compound; symmetry; functional; result
Zr2VPtN; No. 123; DFT (r2SCAN); "4d-projected electron count per Zr site in the occupied bands 2.8; zirconium 4d band centre (filled states only, Fermi level at zero) -2.74 eV; 3d-projected electron count per V site in the occupied bands 3.7; vanadium 3d band centre (filled states only, Fermi level at zero) -1.74 eV; 5d-projected electron count per Pt site in the occupied bands 8.9; platinum 5d band centre (filled states only, Fermi level at zero) -3.64 eV"
C4H6MnO5; No. 33; r2SCAN+U+rVV10; "2p-projected electron count per O site in the occupied bands 4.8; centre of gravity of the occupied O 2p states with respect to the top of the valence band -4.61 eV"
Tl3InO3; No. 11; r2SCAN+rVV10; "5p-projected electron count per In site in the occupied bands 0.8; centre of gravity of the occupied In 5p states with respect to the top of the valence band -3.53 eV; 2p-projected electron count per O site in the occupied bands 4.9; centre of gravity of the occupied O 2p states with respect to the top of the valence band -2.42 eV"
Na2TbMoO4(PO4); Ibca; DFT (r2SCAN); "2p-projected electron count per O site in the occupied bands 4.9; centre of gravity of the occupied O 2p states with respect to the top of the valence band -1.84 eV"
Y3AlO; No. 63; DFT (r2SCAN); "4d-projected electron count per Y site in the occupied bands 1.9; yttrium 4d band centre (filled states only, Fermi level at zero) -1.82 eV; 3p-projected electron count per Al site in the occupied bands 2.4; aluminum 3p band centre (filled states only, Fermi level at zero) -1.63 eV; 2p-projected electron count per O site in the occupied bands 4.9; oxygen 2p band centre (filled states only, Fermi level at zero) -5.81 eV"
YZrGe4; No. 38; DFT (r2SCAN); "4d-projected electron count per Y site in the occupied bands 2.2; yttrium 4d band centre (filled states only, Fermi level at zero) -2.54 eV; 4d-projected electron count per Zr site in the occupied bands 3.1; zirconium 4d band centre (filled states only, Fermi level at zero) -2.38 eV; 4s-projected electron count per Ge site in the occupied bands 1.4; germanium 4s band centre (filled states only, Fermi level at zero) -8.51 eV"
Zn(IO3)(OH); Cc; r2SCAN+rVV10; "3d-projected electron count per Zn site in the occupied bands 9.9; centre of gravity of the occupied Zn 3d states with respect to the top of the valence band -4.01 eV; 1s-projected electron count per H site in the occupied bands 0.3; centre of gravity of the occupied H 1s states with respect to the top of the valence band -5.70 eV; 5p-projected electron count per I site in the occupied bands 2.2; centre of gravity of the occupied I 5p states with respect to the top of the valence band -5.06 eV"
RbNaAuAs; P21/m; r2SCAN+rVV10; "4p-projected electron count per As site in the occupied bands 4.4; centre of gravity of the occupied As 4p states with respect to the top of the valence band -1.71 eV"